At the r2SCAN level, ScAu2Ga (Amm2) shows a bulk modulus of 100 GPa.
According to r2SCAN, FrScTe2 (C2/c) has a bulk modulus of 16 GPa.
According to r2SCAN+rVV10, Ga3AlO6 (Pna21) has a bulk modulus of 211 GPa.
At the PBEsol level, PdGaSn (F-43m) shows a bulk modulus of 97 GPa.
At the r2SCAN+rVV10 level, ZrSi3S8 (P21) shows a bulk modulus of 20 GPa.
At the r2SCAN level, HfMo3C3 (Pm-3m) shows a bulk modulus of 297 GPa.
According to r2SCAN+U, NiRh3O8 (Fmmm) has a bulk modulus of 215 GPa.
At the r2SCAN level, GdHf6NbO16 (P1) shows a bulk modulus of 173 GPa.
According to r2SCAN, Th8Zn5Ga3Si10 (P3m1) has a bulk modulus of 106 GPa.
At the r2SCAN level, barium bismuth oxide (R-3) shows a bulk modulus of 61 GPa. When BaBiO3 (C2/m) is measured, the bulk modulus is 157 GPa (high-pressure X-ray diffraction).
According to r2SCAN, HfTi3N (Pmn21) has a bulk modulus of 143 GPa.
At the r2SCAN+U+rVV10 level, Li2NiO2 (R-3m) shows a bulk modulus of 117 GPa.
At the r2SCAN+rVV10 level, BaYAuTe3 (Cmcm) shows a bulk modulus of 43 GPa.
According to r2SCAN, barium tetragermanate (P321) has a bulk modulus of 99 GPa.
According to r2SCAN, CdS2 (Pnnm) has a bulk modulus of 66 GPa.
According to r2SCAN, Rb2MgAu9 (Pmm2) has a bulk modulus of 74 GPa.